Calculated properties

tetragonal LaAg₂Sn₂ [P4/nmm, no. 129] / vdW-DF-cx / formation energy from the elements: -0.4 eV per atom
tetragonal Tl₂MnBrCl₅ [I4mm, no. 107] / DFT-PBEsol / magnetic moment per atom: 0.3 μB per atom